formula  symmetry  system  method  remark  result
PbGe(110)  F4̄3m  9.1 Å film  PBE  doubtful  near-Fermi-level density of states (DOS, window half-width ≈ 0.2 eV) 0.174 states/eV per atom
L10 MnGa  -  -  LDA  -  near-Fermi-level density of states (DOS, window half-width ≈ 0.2 eV) 0.534 states/eV per atom; Fermi-surface average of vF 4.660 10⁵ m/s; spin polarisation near the Fermi level -28.38 %; maximum atom-resolved spin moment 2.416 μ_B
PdTa₂S₃Se₃  Cm  -  PBE+D3(BJ)  -  near-Fermi-level density of states (DOS, window half-width ≈ 0.2 eV) 0.146 states/eV per atom
ScVSi₄  F222  -  r2SCAN  -  near-Fermi-level density of states (DOS, window half-width ≈ 0.2 eV) 0.394 states/eV per atom
Ni₂AuIn₂(112̄0)  P3m1  8.6 Å film  r2SCAN  -  near-Fermi-level density of states (DOS, window half-width ≈ 0.2 eV) 0.498 states/eV per atom
CrAu₃(111)  Pm3̄m  4.7 Å film  r2SCAN  doubtful  near-Fermi-level density of states (DOS, window half-width ≈ 0.2 eV) 0.387 states/eV per atom
TiNbRu₄Al₂(112̄0)  R3̄m  10.7 Å film  PBE  doubtful  near-Fermi-level density of states (DOS, window half-width ≈ 0.2 eV) 0.473 states/eV per atom
HfTiCSi  Pmn2₁  -  r2SCAN  -  near-Fermi-level density of states (DOS, window half-width ≈ 0.2 eV) 0.332 states/eV per atom
AgY  Pm3̄m  -  WC  -  near-Fermi-level density of states (DOS, window half-width ≈ 0.2 eV) 0.649 states/eV per atom; Fermi-surface average of vF 5.448 10⁵ m/s
NiAs-type TiS  -  -  PBE  -  near-Fermi-level density of states (DOS, window half-width ≈ 0.2 eV) 0.567 states/eV per atom; Fermi-surface average of vF 2.823 10⁵ m/s
VO₂  -  thin (100)-oriented layer, about 9 Å thick, with Se for the outermost O  PBE  -  near-Fermi-level density of states (DOS, window half-width ≈ 0.2 eV) 0.464 states/eV per atom; spin polarisation near the Fermi level 72.25 %; maximum atom-resolved spin moment 1.422 μ_B
Co₂B(101)  I4/mcm  6.4 Å film  LDA  -  near-Fermi-level density of states (DOS, window half-width ≈ 0.2 eV) 1.299 states/eV per atom; spin polarisation near the Fermi level -57.02 %; maximum atom-resolved spin moment 1.108 μ_B
millerite (NiS)  -  (112̄0)-oriented surface, 14.1 Å film  LDA  -  near-Fermi-level density of states (DOS, window half-width ≈ 0.2 eV) 0.411 states/eV per atom
eta-AuSn₄(001)  Ccce  9.8 Å film  r2SCAN+rVV10  doubtful  near-Fermi-level density of states (DOS, window half-width ≈ 0.2 eV) 0.428 states/eV per atom
TiNbO₄(100)  Cmmm  9.9 Å film  PBEsol  -  near-Fermi-level density of states (DOS, window half-width ≈ 0.2 eV) 0.434 states/eV per atom
PtSn4-type IrSn₄(110)  -  8.4 Å film  PBE  -  near-Fermi-level density of states (DOS, window half-width ≈ 0.2 eV) 0.475 states/eV per atom
HfZrSi2  Pmc21  (010) surface, 5.2 Å film  LDA  -  near-Fermi-level density of states (DOS, window half-width ≈ 0.2 eV) 1.028 states/eV per atom
Fe₃Sn(0001)  P6₃/mmc  4.3 Å film  PBEsol  -  near-Fermi-level density of states (DOS, window half-width ≈ 0.2 eV) 1.116 states/eV per atom; spin polarisation near the Fermi level -68.70 %; maximum atom-resolved spin moment 2.433 μ_B
Fe3Al  Fm-3m  (110) surface, 6.0 Å film  r2SCAN  -  near-Fermi-level density of states (DOS, window half-width ≈ 0.2 eV) 0.648 states/eV per atom; spin polarisation near the Fermi level -40.09 %; maximum atom-resolved spin moment 2.759 μ_B
YAuPb  F-43m  -  PBE  -  near-Fermi-level density of states (DOS, window half-width ≈ 0.2 eV) 0.079 states/eV per atom
MnFeAl2  P4/mmm  -  LDA  -  near-Fermi-level density of states (DOS, window half-width ≈ 0.2 eV) 0.857 states/eV per atom; Fermi-surface average of vF 2.640 10⁵ m/s; spin polarisation near the Fermi level -50.37 %; maximum atom-resolved spin moment 2.013 μ_B
fluorite-type CoSi2  Fm-3m  (110) surface, 9.4 Å film  PBE  -  near-Fermi-level density of states (DOS, window half-width ≈ 0.2 eV) 0.546 states/eV per atom
CoCu₂  P3̄m1  -  WC  -  near-Fermi-level density of states (DOS, window half-width ≈ 0.2 eV) 0.788 states/eV per atom; Fermi-surface average of vF 3.956 10⁵ m/s; spin polarisation near the Fermi level -56.38 %; maximum atom-resolved spin moment 1.614 μ_B
CoAl  -  thin (110)-oriented layer, about 10 Å thick  PBEsol  -  near-Fermi-level density of states (DOS, window half-width ≈ 0.2 eV) 0.596 states/eV per atom